{"formula": "FeCoAl2", "sg": "P4/mmm, tetragonal", "case": "substitutional mercury on the aluminum site (Hg_Al), doped with 25% mercury and biaxially strained by +2.25% in the (001) plane", "xc": "GGA-PBEsol", "density of states within about 0.4 eV of the Fermi level [states/eV per atom]": 0.948, "spin polarisation near the Fermi level [%]": -41.97, "net spin moment of the cell [μB]": 2.188, "largest spin moment on one atom [μB]": 1.145}